Computed values

Task: estimate the PET-OMat-S (machine-learned potential) result for tetragonal Mg5Rh4In (No. 123).
Answer: formation energy from the elements -0.40 eV/atom

Q: What does SevenNet-0 (machine-learned potential) give for TaWNi12Ga2 (I4/mmm)?
A: The formation energy from the elements is -0.30 eV/atom.